{"formula": "baddeleyite-type hafnium dioxide", "case": "nearest-neighbor Sc_Hf–Y_Hf pair, charge -1, spin 1/2, about C1 symmetry, nucleus: Sc with 7 O at 2.06 to 2.26 Å, part of the defect, 2.15 Å from the atom with the most spin", "xc": "r2SCAN on HSE06 geometries", "remark": "this charge is never the stable one", "spin density integrated over the atom's Voronoi cell [electrons]": -0.012}
{"formula": "zincblende carborundum", "case": "nearest-neighbor P_Si–V_C pair, 3C polytype, charge +2, spin 1/2, about C3v symmetry, nucleus: Si with 4 C at 1.88 to 1.89 Å, 4.43 Å from the atom with the most spin, mean of 3 alike", "xc": "r2SCAN on HSE06 geometries", "spin density integrated over the atom's Voronoi cell [electrons]": 0.002}
{"formula": "monoclinic zirconium oxide", "case": "nearest-neighbor C_O–Ti_Zr pair, charge +1, spin 1/2, on the O site with 3 Zr at a mean 2.09 Å, about C1 symmetry, nucleus: Ti with 1 C at 1.97 Å and 6 O at 1.98 to 2.28 Å, part of the defect, 1.97 Å from the atom with the most spin", "xc": "DD-PBE0 on HSE06 geometries", "remark": "this charge is never the stable one", "spin density integrated over the atom's Voronoi cell [electrons]": 0.092}
{"formula": "ordered Hf0.5Zr0.5O2", "sg": "#7", "case": "nearest-neighbor F_O–Ti_Hf pair, polar orthorhombic phase, Hf and Zr in alternate (001) planes, charge 0, spin 1/2, on the O site with 2 Hf and 1 Zr at a mean 2.11 Å, about C1 symmetry, nucleus: Ti with 6 O at 2.02 to 2.43 Å and 1 F at 2.15 Å, part of the defect and with the most spin", "xc": "HSE06 hybrid DFT", "spin density integrated over the atom's Voronoi cell [electrons]": 0.908, "s-projected spin magnetization within the atom's PAW sphere [electrons]": 0.005, "atomic p spin population ρp (PAW sphere) [electrons]": 0.006, "integrated d spin density inside the atomic PAW sphere [electrons]": 0.879}
{"formula": "A-type lanthanum(III) oxide", "case": "Co_La center, charge -2, spin 1, about C1 symmetry, nucleus: La with 7 O at 2.37 to 2.71 Å and 1 Co at 3.10 Å, 3.1 Å from the atom with the most spin", "xc": "DD-PBE0 on HSE06 geometries", "spin density integrated over the atom's Voronoi cell [electrons]": -0.012}